Task: estimate the DFT-r2SCAN result for NbRuRhAl (I-4m2).
Answer: mean atomic volume 14.7 A^3/atom